DFT results

- Ga3PN2 (space group Cmc2_1, #36): HSE06 (remark: without LO-TO splitting) maximum zone-center phonon frequency (no LO-TO splitting) 629 1/cm
- LiCa2PO (space group P4/mmm, #123): rMS-RPBEl calculated band gap Eg 0.88 eV
- Cu3AsSe4 (space group I-42m, #121): PBEsol minimum optical phonon frequency ω_min at the Γ point (imaginary modes negative) 61.52 1/cm
- fluorite-type NiSi2, biaxially strained by +2.25% in the (110) plane, cell otherwise fixed: r2SCAN average DOS within approximately ±0.2 eV of the Fermi level 0.282 states/eV per atom, Fermi velocity averaged over the Fermi surface 6.756 10⁵ m/s, E(ε) − E(0) 14.72 meV/atom, average in-plane stress (tensile positive) 7.462 GPa
- La4Se3SCl4 (space group Pm, #6), biaxially strained by +2.4% in the (001) plane, cell otherwise fixed: HSE06 calculated Eg (direct) 2.318 eV
- MgCaPt2Al2 (space group P-3m1, #164): mBEEF enthalpy of formation -1.00 eV atom⁻¹
- Hf2Zr2TiCrN6 (space group C2, #5): rev-vdW-DF2 (remark: not the ground state) average DOS within approximately ±0.4 eV of the Fermi level 0.433 states/eV per atom, electron spin polarization in an energy window around EF 11.08 %, maximum local spin moment 2.264 μ_B
- Ti4In (space group Immm): r2SCAN average DOS within approximately ±0.4 eV of the Fermi level 1.140 states/eV per atom
- NaAgGa2S4 (space group I-42m, #121): PBEsol (remark: doubtful) directionally averaged hole effective mass (harmonic mean) 0.974 m_0
- Ca3Zn5O8 (space group P3m1, #156): PBEsol (remark: without LO-TO splitting) maximum zone-center phonon frequency (no LO-TO splitting) 602 1/cm
- La2Al2Se3S (space group Pm, #6): PET-OMat-S (machine-learned potential) mean atomic volume 23.8 Å³/atom
- CaZn2Ga3 (space group P6/mmm, #191): HSE06 average DOS within approximately ±0.2 eV of the Fermi level 0.313 states/eV per atom
- cristobalite-type PNO (space group I2_12_12_1, #24), under biaxial strain of -1% in the (010) plane: PBEsol E(ε) − E(0) 1.546 meV/atom, average in-plane stress (tensile positive) -1.799 GPa
- MnPtNi2 (space group P4/mmm, #123): LDA enthalpy of formation -0.12 eV atom⁻¹
- YNbO4 (space group C2/m, #12): r2SCAN minimum optical phonon frequency ω_min at the Γ point (imaginary modes negative) -47.72 1/cm, average ε∞ 3.978, static refractive index n(0) averaged over directions 1.994
- Ca4BiSe2I (space group I4/mmm, #139): PET-OMat-S (machine-learned potential) B0 36 GPa
- TiRu3 (space group Pm-3m, #221): HISS+SOC calculated band gap Eg 0.00 eV
- InAlSb2 (space group R3m): PET-OMAD-S (machine-learned potential) minimum optical phonon frequency ω_min at the Γ point (imaginary modes negative) 31.58 1/cm
- MgTiRhTl (space group F-43m, #216): LDA mean atomic volume 16.2 Å³/atom
- Na2Li2CaP2 (space group R-3m, #166), using the Na2Li2SrP2 cell parameters: r2SCAN (remark: without LO-TO splitting) maximum zone-center phonon frequency (no LO-TO splitting) 384 1/cm
- PtS (space group P4_2/mmc, #131): r2SCAN minimum optical phonon frequency ω_min at the Γ point (imaginary modes negative) 108.0 1/cm
- HfZrMoCo (space group P4mm, #99): MACE-MPA-0 (machine-learned potential) B0 156 GPa
- K2Lu4TaNbO12 (space group Cm, #8): BEEF-vdW enthalpy of formation -3.08 eV atom⁻¹
- V3N (space group P6_322, #182), using the Co3N cell parameters: HSE06 calculated band gap Eg 0.00 eV; vs expt.: unstrained V3N (phase not stated): band gap 0 eV (metallic, no gap)
- In4GaP4Sb (space group Imm2, #44): r2SCAN mean atomic volume 26.3 Å³/atom
- BaAg2InSn (space group I-4m2, #119): HSE06 (remark: without LO-TO splitting) maximum zone-center phonon frequency (no LO-TO splitting) 127 1/cm
- Cs4TlI5 (space group I4, #79): PBEsol average ε∞ 3.269, static refractive index n(0) averaged over directions 1.808, double refraction (ne − no) -0.012
- ZrNi4Sn (space group F-43m, #216): LDA+SOC average DOS within approximately ±0.2 eV of the Fermi level 1.012 states/eV per atom
- Ga4PAs2Sb (space group P-4m2, #115): LDA enthalpy of formation -0.26 eV atom⁻¹
- SrMgRh2Ge2 (space group P-3m1, #164): PBEsol (remark: without LO-TO splitting) maximum zone-center phonon frequency (no LO-TO splitting) 330 1/cm
- LuScIn4S8 (space group C2/m, #12), biaxially strained by -3% in the (010) plane, cell otherwise fixed: r2SCAN minimum optical phonon frequency ω_min at the Γ point (imaginary modes negative) 49.75 1/cm
- TiGeSi2O8 (space group Immm), -0.8% biaxial strain in the (001) plane: r²SCAN+D3(BJ) mean atomic volume 8.6 Å³/atom